Simulation summary

ordered Hg0.5Zn0.5Se0.25Te0.75(11-20) surface in #156, 4.4 Å slab
functional: EV93
ionization potential: 5.13 eV

Sr2CN2F2 in P-3m1, (11-20) surface, 4.0 Å film
functional: HISS
ionization potential: 5.69 eV

Ca2O6PbSn, slab cut parallel to the (010) plane, thickness ≈ 12 Å, indices referred to the ordered cell
functional: rMS-RPBEl
ionization potential: 6.03 eV

ordered Cd0.8Hg0.2S0.6Se0.4(010) surface in #44, 10.5 Å slab
functional: HSEsol
ionization potential: 6.38 eV

As2SiSr, slab cut parallel to the (110) plane, thickness ≈ 10 Å, indices referred to the ordered cell
functional: DFT-HSE06
ionization potential: 4.62 eV

AsBaTl(11-20) surface in #156, 9.2 Å slab
functional: DFT-PBEsol
ionization potential: 3.52 eV

Zn4SSe3 in Cm, (010) surface, 3.9 Å film
functional: DFT-HSE06
ionization potential: 6.54 eV

molybdenum dichloride dioxide, N_{O} defect (site 2 of 2) in a sheet, dopant: N, 12.5%
functional: DFT-r2SCAN
ionization potential: 8.06 eV

HgTeSe2, sheet
functional: DFT-HSE06
ionization potential: 5.89 eV

ordered ReS0.5Se0.5Te in #2, atomically thin sheet, 2 ML
functional: DFT (LDA)
ionization potential: 5.15 eV

AsClNbO5Rb(100) surface in #129, 6.7 Å slab
functional: HSE03
ionization potential: 7.86 eV

CoPSc(010) surface in #62, 7.4 Å slab
functional: r2SCAN+rVV10
ionization potential: 4.08 eV

CuC4N2H4Cl2, neutral C_{N} defect in a sheet, simulation box of 26 atoms
functional: DFT-PBEsol
ionization potential: 5.40 eV

lutetium scandate(100) surface in #62, 5.6 Å slab
functional: HSE12
ionization potential: 6.90 eV

O6SrW2(010) surface in #12, 8.8 Å slab
functional: DFT-r2SCAN
ionization potential: 6.14 eV

Br3ClMgRb2(100) surface in #71, 5.0 Å slab
functional: DFT-HSE06
ionization potential: 6.58 eV

Pb5S2I6 in C2/m, sheet, 1 layer
functional: DFT-HSE06
ionization potential: 6.40 eV

ordered HgSe0.5Te0.5(100) surface in #115, 15.7 Å slab
functional: DFT-r2SCAN
ionization potential: 5.16 eV

CuAlSeTe in Cc, (010) surface, 16.3 Å film
functional: DFT-HSE06
ionization potential: 5.81 eV

MgBeSn2As4 in I-4, (100) surface, 14.4 Å film
functional: DFT-HSE06
ionization potential: 4.94 eV

Cl6KLiMn(11-20) surface in #149, 9.3 Å slab
functional: DFT-PBEsol
ionization potential: 6.92 eV

Li3Ni2O6Sb(010) surface in #12, 13.4 Å slab
functional: r2SCAN+rVV10
ionization potential: 5.11 eV

monoclinic HfO2 in P21/c, (110) surface, 3.6 Å film
functional: DFT (LDA)
ionization potential: 6.91 eV

CrLaN4Y(100) surface in #11, 10.5 Å slab
functional: DFT-r2SCAN
ionization potential: 5.35 eV

CdMgTe3Zn(100) surface in #44, 8.9 Å slab
functional: HSEsol+SOC
ionization potential: 5.78 eV

I5In4Rb, slab cut parallel to the (100) plane, film thickness ~11 Å, {310}-oriented with respect to the parent cubic axes, Au in place of the outermost In
functional: mTASK
ionization potential: 4.87 eV

F6FeY(001) surface in #225, 12.3 Å slab
functional: DFT-HSE06
ionization potential: 9.50 eV

calcium zinc oxysulfide(11-20) surface in #186, 9.3 Å slab
functional: DFT-PBEsol
ionization potential: 5.16 eV

AsSb3Se6 in #11, atomically thin sheet, 2 ML
functional: HISS
ionization potential: 5.38 eV

Cs4KH5 in R-3m, (11-20) surface, 4.3 Å film
functional: GAM
ionization potential: 3.17 eV

ordered Sn0.2Ge0.8S0.2Se0.8(11-20) surface in #160, 5.9 Å slab
functional: DFT-PBEsol
ionization potential: 4.72 eV

VSiO3 in C2/c, (001) surface, 7.4 Å film
functional: DFT-r2SCAN
remark: not the ground state
ionization potential: 4.09 eV